Computed values

CaLa3Rh8 (R3m) was studied in DFT-r2SCAN, where its magnetic moment per atom equals 0.00 μ_B/atom.

Within DFT-r2SCAN, the (0001) facet of trigonal Co₄Cr₂O₉ (P3̄c1, no. 165) is found to have a surface energy σ of 1.92 J m⁻².